Relaxed structures from a DFT study of interstitial Si near the interface of SiO2 on Si3N4

They can include metastable forms and reference structures, such as a clean host or a free molecule. Learned potentials proposed many of the starting structures, and made any amorphous part.

A periodic cell (H22N162O150Si195, charge +3, net moment 1 μB), relaxed in HSE06:
529
Lattice="11.3 11.3 0 -11.3 11.3 0 0.0291 0.0511 25.4063" pbc="T T T"
O -4.98 10.126 0.125
O 6.29 10.237 0.122
N 1.866 6.476 0.232
Si -4.415 8.606 0.222
Si 7.018 8.82 0.224
O 8.544 9.083 0.246
O -2.24 5.863 0.346
Si -8.065 9.722 0.297
O -2.297 17.244 0.324
N 1.805 17.747 0.343
O -0.633 21.964 0.345
Si 5.263 7.263 0.391
N -0.557 7.864 0.434
Si 3.234 9.743 0.363
O -0.795 10.585 0.358
N -0.545 19.181 0.442
Si -1.659 2.212 0.681
O 5.058 5.745 0.691
Si -1.682 13.541 0.696
N -7.077 8.361 0.778
O 5.012 17.224 0.774
O -0.197 2.886 0.897
N 1.695 9.272 0.882
O -0.233 14.239 0.94
N 1.71 20.543 0.888
Si 1.154 1.942 1.035
N 4.189 8.405 0.968
Si -5.069 15.91 1.008
N -7.504 11.13 1.09
N 3.795 11.162 1.129
Si 1.152 13.332 1.061
Si 6.138 16.107 1.088
Si 3.513 3.836 1.179
N -2.952 3.091 1.301
Si -5.777 10.868 1.284
Si 5.52 11.001 1.297
N -3.035 14.382 1.298
Si 3.485 15.14 1.34
Si -1.26 6.601 1.399
Si -1.281 17.929 1.39
O -8.729 13.855 1.477
N -5.007 12.283 1.644
N 6.286 12.409 1.617
N -6.196 14.718 1.611
N 6.493 7.865 1.701
O 2.556 13.85 1.68
N -4.653 7.953 1.811
N 9.27 12.14 1.836
N -2.021 12.179 1.846
N 5.095 14.845 1.753
Si 1.597 6.123 1.892
Si -0.661 11.133 1.911
Si 10.664 11.151 1.934
N -0.027 5.512 1.963
N -0.107 16.815 1.997
Si 1.527 17.432 1.97
Si -3.522 12.866 2.105
Si 7.806 12.917 2.102
N 0.695 12.187 2.219
N 0.716 0.89 2.273
N 2.786 4.948 2.25
N 2.715 16.267 2.35
N -4.158 5.287 2.416
Si -6.255 8.387 2.354
N -4.192 16.535 2.379
Si 5.026 8.561 2.53
Si 1.334 9.198 2.581
Si 1.325 20.486 2.582
Si -5.791 13.413 2.702
Si -3.22 3.914 2.795
N -6.092 10.022 2.799
N 5.301 10.172 2.846
Si 5.549 13.51 2.75
Si -3.264 15.163 2.827
N -2.19 18.431 2.845
Si -3.882 6.924 2.941
N -2.121 7.092 2.882
N -0.282 9.768 2.869
Si -7.534 10.993 2.885
Si 3.781 11.088 2.924
Si -3.92 18.145 2.931
H -1.021 20.363 2.947
N -0.299 21.067 2.864
N 1.545 7.533 3.029
H -0.992 9.049 2.962
N 1.477 18.838 3.075
Si -0.267 4.625 3.427
N -4.247 13.835 3.418
N 7.113 13.877 3.426
H 3.652 18.134 3.448
H 3.475 7.195 3.522
N -8.91 10.178 3.527
N 2.431 10.186 3.514
Si -0.325 15.927 3.457
N -7.003 12.551 3.621
N 0.938 3.434 3.69
N -1.761 3.865 3.722
N -6.886 7.457 3.665
N 4.38 7.576 3.747
N 4.331 12.616 3.652
N 0.87 14.734 3.742
N -1.811 15.145 3.748
Si 2.451 4.24 3.777
Si 0.718 13.003 3.828
Si 0.738 1.716 3.854
Si 2.375 15.548 3.863
H -1.548 1.897 4.11
H -1.544 13.228 4.123
N -0.83 12.586 4.431
N -0.811 1.314 4.469
Si -1.625 6.709 4.525
N 6.791 7.391 4.507
Si -1.654 18.053 4.491
N -0.11 6.001 4.611
N -4.465 7.368 4.563
N -0.158 17.321 4.622
N 2.456 5.66 4.672
Si 1.37 6.9 4.684
N 2.398 16.972 4.743
Si 1.341 18.23 4.726
N 3.478 3.523 4.947
N -9.325 12.45 4.926
N 1.978 12.448 4.889
N 3.42 14.84 5.013
N -2.889 16.889 5.038
N -2.838 5.55 5.107
Si -6.05 7.2 5.143
Si -9.401 10.724 5.111
Si 1.902 10.729 5.1
Si -7.759 13.161 5.108
Si 3.53 13.185 5.127
Si 5.234 7.201 5.179
H -3.879 13.776 5.201
H 7.425 13.782 5.212
Si -2.239 4.018 5.444
Si -2.286 15.366 5.462
N 0.333 10.429 5.657
N 0.33 21.728 5.686
N -2.028 7.781 5.821
Si -1.02 11.615 5.763
Si 10.296 11.632 5.797
N -2.055 19.117 5.795
Si 3.32 4.975 5.923
Si -3.505 6.844 5.906
Si -3.523 18.183 5.871
N 4.879 5.66 5.996
N -3.239 14.045 5.956
N 8.08 14.023 5.964
Si 3.304 16.307 5.972
N 4.87 16.967 6.013
N 1.885 7.686 6.164
N 3.076 10.154 6.239
N 1.853 19.009 6.211
H -0.381 4.949 6.342
N -8.23 10.155 6.257
N -2.385 10.692 6.251
N 8.928 10.704 6.276
H 5.55 10.675 6.444
H -0.534 16.425 6.408
N -6.236 8.274 6.533
N 5.076 8.282 6.545
H -5.761 10.68 6.462
N -1.077 4.271 6.624
N 4.18 12.844 6.695
N -7.128 12.854 6.703
N -1.193 15.711 6.686
Si -7.941 8.529 6.791
Si 3.36 8.533 6.77
Si -2.014 9.092 6.861
Si -1.996 20.403 6.881
Si -7.035 11.148 7
Si 4.278 11.144 6.985
N -0.56 0.857 7.34
N 2.3 5.157 7.343
N -0.579 12.163 7.298
N -4.292 17.871 7.345
N -4.292 6.559 7.379
Si 0.35 10.657 7.366
N 2.285 16.491 7.383
Si -5.489 16.573 7.405
Si 5.797 16.579 7.425
Si 0.364 21.946 7.394
Si -3.827 13.8 7.547
Si 7.477 13.8 7.553
N -5.229 14.853 7.649
Si 1.841 6.786 7.699
N -3.607 9.168 7.714
N 7.706 9.172 7.727
Si -3.321 10.901 7.734
N 6.069 14.85 7.651
Si 1.83 18.112 7.748
Si -4.972 8.139 7.832
Si 6.343 8.149 7.83
Si 7.989 10.91 7.75
N -0.545 9.288 7.905
N -4.501 12.184 7.917
N 6.801 12.18 7.924
N -0.539 20.586 7.952
N 1.625 11.537 8.125
Si -6.608 13.86 8.109
Si 4.678 13.865 8.096
Si -1.027 3.785 8.223
N -9.663 11.514 8.169
N 0.572 14.488 8.234
N 0.613 3.157 8.274
N 3.163 7.703 8.289
Si -1.061 15.13 8.251
N 3.166 19.012 8.324
Si 0.543 1.498 8.433
Si 0.52 12.822 8.384
N -2.361 2.717 8.508
N -2.372 14.032 8.497
Si 1.98 4.067 8.629
Si 1.95 15.378 8.627
N -7.09 10.873 8.727
N 4.206 10.857 8.709
N 4.927 5.561 8.815
N 4.908 16.853 8.841
N 0.596 6.946 8.898
N -7.995 14.427 8.932
N 3.258 14.397 8.881
N 0.586 18.264 8.954
Si 0.224 8.597 9.245
N -2.417 11.168 9.171
N 8.887 11.167 9.193
Si -5.628 11.686 9.246
Si 5.662 11.687 9.236
Si 0.233 19.916 9.317
Si 4.304 7.028 9.378
N -5.679 8.155 9.447
N 5.623 8.157 9.433
Si 2.575 10.99 9.422
Si 4.301 18.326 9.431
N -1.078 4.869 9.546
Si -8.704 10.991 9.467
Si -1.901 12.771 9.565
Si 9.415 12.766 9.591
N -1.09 16.18 9.604
H -6.02 16.297 9.576
H 5.288 16.303 9.602
N -6.177 13.178 9.735
N 5.088 13.171 9.715
N 1.656 9.566 9.829
N -0.221 12.603 9.946
N 1.683 20.867 9.888
N -0.206 1.285 9.992
H -1.911 4.809 10.111
N 1.715 4.834 10.161
Si 0.245 5.741 10.16
H -1.897 16.076 10.2
N 1.7 16.132 10.166
Si 0.245 17.051 10.209
N -4.826 10.65 10.291
N 6.474 10.658 10.293
Si 3.554 13.609 10.416
Si -7.692 13.629 10.465
Si -3.241 11.179 10.661
Si 8.058 11.181 10.675
N -8.878 12.336 10.706
N 2.391 12.309 10.665
N -0.451 8.685 10.823
Si -5.43 9.14 10.83
Si 5.852 9.158 10.803
N -0.406 19.987 10.915
N 3.836 6.526 10.96
H -2.544 7.022 10.996
N -2.873 12.881 10.958
N 8.441 12.87 10.989
N 3.859 17.8 11.024
H -2.517 18.347 11.057
Si 2.933 5.049 11.342
Si 0.63 12.199 11.346
Si 2.925 16.33 11.344
Si 0.649 0.876 11.395
Si 1.086 9.25 11.406
Si 1.168 20.52 11.482
Si -1.368 7.534 11.709
N 3.659 14.783 11.716
N -0.165 6.253 11.784
N 4.411 9.251 11.812
N -7.535 14.859 11.78
N -0.136 17.557 11.849
Si -1.335 18.832 11.781
O -4.245 8.749 11.906
O 6.97 8.724 11.947
N -6.821 9.167 11.91
Si 3.649 7.736 12.142
N 0.9 10.701 12.241
N 8.68 10.743 12.243
N -2.596 10.771 12.225
Si -7.532 7.634 12.316
N 1.956 8.047 12.325
N -10.359 10.689 12.287
N 2.039 19.326 12.418
Si -2.24 12.488 12.473
Si 9.062 12.464 12.506
N -0.537 1.591 12.622
N -0.539 12.918 12.575
O 2.221 5.458 12.757
O 2.237 16.731 12.774
Si 1.105 6.628 12.867
Si 1.153 17.921 12.936
Si -3.86 9.94 12.983
Si 7.408 9.927 12.996
N -5.216 11.059 13.033
N 6.067 11.062 13.044
O 5.602 16.028 12.955
Si 4.576 10.271 13.244
N -1.685 8.17 13.269
Si -6.685 10.225 13.318
Si 4.498 14.851 13.27
H -1.191 9.046 13.399
Si -6.815 14.839 13.415
N -1.739 19.428 13.351
O -8.044 11.083 13.545
O 3.241 11.144 13.489
N 4.504 7.164 13.565
O -5.937 13.524 13.645
O 5.356 13.54 13.637
O -5.684 16.044 13.596
H -1.162 20.237 13.564
Si 1.675 10.774 13.746
O 8.007 12.927 13.682
O -3.287 12.963 13.651
N -6.639 7.046 13.755
Si -9.612 10.738 13.812
Si -5.276 5.963 13.913
O -3.83 6.752 13.856
Si 5.859 6.249 14.023
Si -4.802 12.435 13.96
Si 6.474 12.454 13.968
Si 0.095 13.209 14.108
O 1.144 14.424 14.149
O -3.89 17.977 14.074
Si 0.081 1.876 14.163
O 1.108 3.113 14.277
O 0.785 6.886 14.452
Si -2.867 7.93 14.485
O 0.811 18.176 14.512
N -3.702 9.432 14.627
O 1.536 9.429 14.609
O -10.362 11.885 14.631
O 0.924 11.895 14.591
O 3.55 15.092 14.615
Si -2.905 19.236 14.578
O 3.521 3.712 14.732
N 7.512 9.41 14.652
O 1.433 20.73 14.697
N -6.427 9.533 14.899
N 4.798 9.531 14.856
Si 4.331 7.945 15.059
O -1.083 2.111 15.237
Si -6.787 7.911 15.244
O -1.052 13.467 15.198
O -5.044 5.182 15.326
Si 1.443 8.032 15.377
Si 2.168 14.679 15.389
Si 2.16 3.265 15.506
O -4.886 11.812 15.471
O 6.349 11.812 15.481
Si 1.502 19.316 15.457
Si -4.98 10.168 15.61
Si 6.234 10.184 15.602
O 5.511 6.834 15.734
O 2.973 7.601 15.816
O 3.03 18.954 15.809
O -2.149 7.716 15.919
O -2.245 19.058 16.035
O 2.352 13.277 16.233
O -5.698 7.385 16.349
O -8.934 13.151 16.306
O 1.38 15.742 16.396
O 1.502 4.35 16.565
Si -4.96 5.978 16.725
Si -1.087 1.943 16.833
O 0.767 8.287 16.806
Si -1.059 13.235 16.787
O -0.799 5.78 16.92
O -1.101 16.975 16.938
O 0.784 19.481 16.891
O 6.055 9.85 17.197
O -5.057 9.913 17.219
O 0.076 12.189 17.238
O -2.543 12.766 17.151
O 8.732 12.786 17.19
O 0.052 0.921 17.32
Si 5.987 6.318 17.291
Si -1.995 6.817 17.252
O 2.036 10.612 17.32
Si 1.684 12.23 17.313
O -5.664 16.053 17.28
O -3.483 6.165 17.387
Si -9.646 12.127 17.395
Si 0.09 15.957 17.405
Si -2.137 18.135 17.352
Si 0.166 4.625 17.485
O -9.369 10.512 17.47
O -0.757 3.323 17.579
O -0.713 14.579 17.577
O -3.754 17.782 17.578
O 5.487 16.387 17.724
Si 1.358 9.283 17.954
Si 1.197 20.492 18.106
O 4.952 7.163 18.239
O 4.664 14.053 18.356
O -6.634 14.007 18.518
O -1.561 7.575 18.637
Si -5.4 10.676 18.604
Si 5.786 10.692 18.584
Si -3.285 12.993 18.551
Si 7.93 13.014 18.557
O -3.98 14.464 18.621
O 7.24 14.471 18.597
Si -5.453 15.086 18.576
O -6.881 11.328 18.733
O 6.828 11.879 18.651
O -4.46 11.956 18.724
O 2.251 12.828 18.705
Si 5.783 15.17 18.721
O -1.639 18.783 18.747
Si 3.416 7.036 18.79
O 2.541 8.395 18.769
O 4.357 11.417 18.758
O -9.03 12.751 18.761
O -0.209 20.95 18.784
O 0.072 9.621 18.856
O 0.551 16.412 18.868
O 0.573 5.017 19.001
Si 3.811 12.909 19.118
Si -7.474 12.763 19.17
O 2.102 19.662 19.182
Si -1.178 8.85 19.579
Si -1.325 20.125 19.614
O -2.209 12.734 19.706
O 8.534 9.524 19.811
O -2.584 9.616 19.796
O 8.966 12.729 19.754
O -5.54 16.17 19.818
O -5.147 9.746 19.906
O 5.988 9.728 19.881
O 5.724 15.889 20.157
O 3.855 17.867 20.233
O 3.688 6.445 20.516
Si 0.749 16.258 20.463
Si 2.513 18.756 20.48
Si 0.668 4.771 20.585
O -7.46 13.1 20.747
O 3.91 13.374 20.657
O 1.857 15.1 20.677
O 1.907 3.745 20.8
Si 7.3 9.766 20.837
Si -3.826 9.792 20.851
O 1.323 17.719 20.909
Si 4.985 5.407 21.105
O -0.6 8.749 21.107
Si 4.854 16.89 21.078
O -0.727 20.013 21.124
O 1.147 6.238 21.178
O -0.711 4.3 21.298
Si 8.853 12.201 21.273
Si -2.308 12.267 21.251
O -0.629 15.818 21.253
O 7.55 11.233 21.506
O -3.595 11.283 21.505
Si -8.149 14.313 21.541
Si 3.136 14.526 21.487
O 10.137 11.297 21.635
O -1.02 11.378 21.623
O 2.844 19.773 21.707
Si 2.507 6.831 21.766
O -7.022 15.467 21.805
O 2.808 8.404 21.855
O -5.464 6.492 21.964
O -3.927 8.637 21.983
O 7.15 8.622 21.987
O -2.329 13.703 22.01
O 3.998 15.819 21.95
O 5.759 6.385 22.096
O 8.804 13.591 22.102
Si -0.416 9.992 22.166
Si -0.5 21.239 22.188
O 1.163 10.371 22.395
Si -1.217 14.824 22.423
O 1.072 21.569 22.401
Si -1.345 3.361 22.502
O 2.667 13.743 22.796
O -0.107 2.409 22.924
Si -4.434 7.348 22.858
Si 6.808 7.345 22.918
O -8.683 13.712 22.907
Si -9.13 9.214 22.963
Si 2.186 9.332 23.049
O 0.011 13.949 22.967
O 2.898 6.103 23.142
O -3.196 17.748 23.241
O -3.174 6.405 23.273
O -1.133 9.503 23.518
O -1.216 20.769 23.563
Si 1.254 2.668 23.717
O -1.97 4.215 23.723
Si 1.421 14.223 23.67
O -1.891 15.626 23.665
O 1.467 15.897 23.746
O 1.241 8.259 23.809
O 1.27 19.447 23.796
O 1.133 4.291 24.03
O 3.682 17.83 23.994
O -8.091 9.834 24.052
O 3.276 9.861 24.121
Si -2.944 5.299 24.447
N -5.153 7.76 24.363
Si -2.903 16.633 24.399
Si 2.292 5.34 24.463
N 6.261 7.828 24.491
Si 2.556 16.784 24.577
H -1.792 13.121 24.728
H 9.498 13.056 24.731
O 1.379 1.576 24.898
O 1.504 13.184 24.91
O -4.305 15.986 24.936
O 3.404 4.323 25.037
O -4.361 4.734 25.036
Si -6.571 7.155 25.103
Si -1.327 9.273 25.102
O 3.369 15.526 25.193
Si -1.215 20.65 25.165
O -2.838 8.861 25.339
Si 1.089 8.003 25.389
Si 1.114 19.273 25.388
